First-principles data

crystal  space group  functional  remark  net moment [μB/atom]
LaGe (lanthanum germanide)  No. 62  r2SCAN  the magnetic order is undecided  0.00
intermetallic Y6CoBi2  No. 44  r2SCAN+rVV10  -  0.42
Au8In2Al  Immm  r2SCAN  -  0.00
Ti2Nb2C3 (titanium niobium carbide)  No. 12  r2SCAN  -  0.00
CaCu4P2  P42/mnm  r2SCAN  -  0.00
Sr8Pd23PtO32 (strontium palladium platinum oxide)  No. 119  r2SCAN  -  0.00
MgZnO2  I41/amd  r2SCAN  -  0.00
KY7Mo8F48  P-1  r2SCAN+U  the magnetic order is undecided  0.34
intermetallic La2Ni  No. 62  r2SCAN  -  0.00
La2ZnO4 (lanthanum zinc oxide)  No. 62  r2SCAN+rVV10  -  0.00
intermetallic Ta8Fe  No. 139  r2SCAN  the magnetic order is undecided  0.00
AuSeO3  P-1  r2SCAN  -  0.00
intermetallic Li3Ir2Al4  No. 164  r2SCAN  -  0.00
intermetallic CaHfIr  No. 129  r2SCAN  -  0.00
ZnTi4N3 (zinc titanium nitride)  No. 194  LDA  -  0.00
Ga2Ti5N3 (gallium titanium nitride)  No. 166  r2SCAN  -  0.00
Co2Pt3  R-3m  r2SCAN  -  0.00
YCrB4 (yttrium chromium boride)  No. 55  r2SCAN  -  0.00
weberite Cd2Sb2O7  -  HSE06  -  0.00
intermetallic Ta2MnAl3  No. 166  r2SCAN+rVV10  -  0.00
Be8Al8MoSi7N24  No. 1  r2SCAN  the magnetic order is undecided  0.04
CaNi5Sb3 (calcium nickel antimonide)  No. 63  r2SCAN  -  0.00
Bi4MgO8  P-1  r2SCAN  -  0.00
Co7Ni  Fm-3m  r2SCAN  -  1.72